Computed values

LaInN (P4/nmm) by PBEsol → enthalpy of formation -0.68 eV per atom
TiCu₂Al (P4/mmm) by LDA → enthalpy of formation -0.20 eV per atom
Pd₅In (P4/mmm) by r²SCAN → enthalpy of formation -0.24 eV per atom
Lu₆P₃TeSe₂ (C2/m) by LDA (remark: doubtful: it includes the strain energy of another functional's geometry) → enthalpy of formation -1.64 eV per atom
AgCuF₆ (P312) by PBEsol → enthalpy of formation -1.17 eV per atom
TaNbCo₄Al₆ (I4/mmm) by PBEsol → enthalpy of formation -0.50 eV per atom
Zn₂ZrTi (P4mm) by HSE06 → enthalpy of formation -0.15 eV per atom
HfPt2B2 (I4/mmm) by PBEsol → enthalpy of formation -0.61 eV per atom
BaSb2O6 (Pbam) by LAK (remark: doubtful: it includes the strain energy of another functional's geometry) → enthalpy of formation -2.14 eV per atom
In3GaSbAs3 (R3m) by r2SCAN+D3(BJ)-ATM → enthalpy of formation -0.34 eV per atom
Pd₂Ni₂GeSi (P4mm) by r²SCAN → enthalpy of formation -0.54 eV per atom
ScRhNiLi (F-43m) by RPA@r2SCAN → enthalpy of formation -0.40 eV per atom